Within HSE06 hybrid DFT, Ba5PbP2 (space group I4/mcm) is found to have a theoretical band gap of 0.2 eV.

TiTaPt6 (space group P4/mmm) was studied in r2SCAN meta-GGA, where its free-carrier plasma frequency equals 2.71 eV, its rms electron group velocity at E_F equals 2.37 ×10⁵ m/s, its ρλ equals 17.7 ×10⁻¹⁶ Ω m², its lowest free-carrier plasma energy equals 2.62 eV, its plasma frequency along the direction where it is highest equals 2.88 eV and its ρλ product along the best axis equals 15.5 ×10⁻¹⁶ Ω m².

Within r2SCAN meta-GGA, CuAu2Zn3 (space group Cmmm) is found to have a L* value of 88, a CIELAB a* of 1, a CIE b* of 8 and a CIELAB chroma C* of 8.

BaCa3Cu (space group Pm-3m) was studied in r2SCAN meta-GGA, where its incompressibility equals 20 GPa.

Mg14InBi (space group P-6m2) was studied in r2SCAN meta-GGA, where its N(E_F) equals 0.35 per eV per atom.

Rb2CeSnS4 (space group P2/m) was studied in HSE06 hybrid DFT, where its theoretical band gap equals 0.9 eV.

ScPd6Al5 (space group Cmmm) was studied in r2SCAN meta-GGA, where its shear elastic modulus equals 50.8 GPa, its Young modulus equals 138 GPa, its lateral contraction ratio ν equals 0.36, its mass per unit volume equals 7.65 g/cm³, its bulk modulus equals 160 GPa and its A_U equals 1.5.

Cs4US5 (space group I4) was studied in r²SCAN+rVV10, where its energy spacing of the two uppermost valence bands equals 0.48 eV.